DFT results

* Si dangling bond (backed by three C) with added H near the interface of nitrided SiO2 on the polar faces of 4H-SiC, 0.7 Å into the 4H-SiC from interface 1, the Si face, (0001), of 4H-SiC against nitrided SiO2: HISS (remark: one site in one model; a lower structure may be missing; the same calculation in HSE06 missed its lab check) passivation reaction energy (negative if exothermic) exchanging atoms with H2 molecules (Fermi level at mid-gap of 4H-SiC) -1.67 eV
* amorphous SiO2 with 4.1 OH per nm², etch step (*O)2SiF2 + H2S(g) → (*O)SiF2(SH) + *OH (H2S breaking the Si-O back bond; once the site has reacted with 1 HF), at the Si that starts bonded to F at 1.57, F at 1.58, O at 1.60 and O at 1.61 Å, whose 1.61 Å bond breaks, 1.45 nm² cell: r2SCAN+rVV10 (remark: one patch of a glass that a learned potential made; one site of one small amorphous model; the surface is metastable, as it has a lower form) zero-point correction to the activation barrier (from the adsorbed state) -0.04 eV, zero-point correction to the transition-state energy (relative to the separated reactants) 0.01 eV, zero-point correction to the adsorption energy before reaction 0.06 eV, zero-point correction to the reaction energy (from the separated reactants to the product) 0.11 eV
* rock salt tantalum carbide [Fm3̄m], diffusion of the O_C-Vac_C complex, path: the lowest for long-range travel: RPBE (remark: not checked against measurements) lowest principal value of the saddle's elastic dipole less the ground state's orientation average (positive if it expands the crystal) 2.8 eV, middle principal value of the saddle's elastic dipole less the ground state's orientation average (positive if it expands the crystal) 11.6 eV, highest principal value of the saddle's elastic dipole less the ground state's orientation average (positive if it expands the crystal) 20.4 eV
* H-covered GaP(001)-2×2, reaction GaCH3(g) + H* → GaH(CH3)* (insertion in a surface bond) at a surface P atom, one H atom per surface dimer, 1.18 nm² supercell: HSE06-D3(BJ)//r2SCAN+rVV10 (remark: not checked against measurements) adsorption energy before reaction (negative if bound) -0.93 eV, reaction energy (from the separated reactants to the product) -1.80 eV